Calculated properties

r2SCAN+rVV10 predicts that amorphous Zr55Nb25Al20 oxide (remark: a learned potential made the glass) has a Cahill-Pohl minimum thermal conductivity at 300 K of 1.1 W/(m K), a Cahill-Pohl minimum thermal conductivity at high temperature of 1.3 W/(m K), a longitudinal speed of sound of 6.02 km/s and a transverse speed of sound of 3.16 km/s.

r2SCAN+rVV10 predicts that amorphous Si20Te80 (remark: a learned potential made the glass; its conductivities tend to be high) has a Cahill-Pohl minimum thermal conductivity at 300 K of 0.23 W/(m K), a Cahill-Pohl minimum thermal conductivity at high temperature of 0.23 W/(m K), a longitudinal speed of sound of 2.15 km/s and a transverse speed of sound of 1.19 km/s.

r2SCAN+rVV10 gives a-Ge32Sb29Te29Se10 (remark: a learned potential made the glass; its conductivities tend to be high) a Cahill-Pohl minimum thermal conductivity at 300 K of 0.31 W/(m K), a Cahill-Pohl minimum thermal conductivity at high temperature of 0.31 W/(m K), a longitudinal speed of sound of 2.59 km/s and a transverse speed of sound of 1.45 km/s.

r2SCAN+rVV10 predicts that a-Al0.5Si0.5O1.6N0.1 (remark: a learned potential made the glass) has a Cahill-Pohl minimum thermal conductivity at 300 K of 1.3 W/(m K), a Cahill-Pohl minimum thermal conductivity at high temperature of 1.6 W/(m K), a longitudinal speed of sound of 6.96 km/s and a transverse speed of sound of 4.00 km/s.